Calculated properties

PBEsol ΔSCF on HSE06+D3(BJ) geometries predicts that a Mo atom (bonded to 5 S at 2.36 to 2.37 Å; 2.4 Å from the defect's centre; 2.9 Å into the monolayer MoS2 from the other interface) at an S vacancy (charge +1; spin moment 1 μB; 1.5 Å into the monolayer MoS2 from the interface) in a stack of single-layer MoS2 with an amorphous SiO2 overlayer (remark: atoms' shifts narrowly missed their lab check; one small model of the interface; the mean of any spin-split line; includes a wider rearrangement of the stack; atoms move off their sites; includes a move of the unpaired electrons, which photoemission may not show) has a Mo 3d core-level shift (CLS) referenced to the same atom in the defect-free cell of 0.18 eV.

r2SCAN ΔSCF predicts that a Mo atom (bonded to 1 O at 2.38 Å, 1 B at 2.44 Å and 9 Mo at 2.61 to 3.19 Å; bonded to the added B; in the electrode's outer plane) at interstitial B (1.7 Å into the amorphous SiO2 from the electrode's outer plane) in a stack of amorphous SiO2 capacitor with Mo(110) electrodes and 1.8 excess O atoms per nm² (remark: atoms' shifts narrowly missed their lab check; one small model of the interface; the stack has a lower, rebuilt form; includes a wider rearrangement of the stack) has a Mo 3d core-level shift (CLS) referenced to the same atom in the defect-free cell of -0.30 eV.